Computed values

4H-SiC in No. 186, phosphorus on the carbon site paired with titanium on the silicon site (PC–TiSi), 4H polytype, charge 0, Cs but nearly C3v symmetry, atom: the defect's P, with 3 Si and 1 Ti as neighbours; DFT (r2SCAN); Einstein frequency along the stiffest axis (all other atoms fixed) 460 cm^-1; second-highest vibrational wavenumber from the single-atom partial Hessian (all other atoms frozen) 455 cm^-1; ν̃_E (softest axis, all other atoms fixed) 435 cm^-1
h-BN in No. 194, beryllium on the boron site paired with carbon on the boron site (BeB–CB), at the measured lattice, charge -1, Cs symmetry, atom: the defect's C, with 3 N as neighbours; DFT (PBEsol); Einstein frequency along the stiffest axis (all other atoms fixed) 1201 cm^-1